When the etch step *PtF2 + *F → PtF3(g) (the Pt is an adatom, and takes F from the terrace) on Pt(111) with a terrace F coverage of 3.7 nm⁻² (A = 1.07 nm² per surface cell) is calculated with r2SCAN+rVV10 (remark: its electronic state is in doubt), the Bader charge of the reacting Pt at the TS is 0.91 e and the Bader charge of the reacting F at the TS is -0.60 e.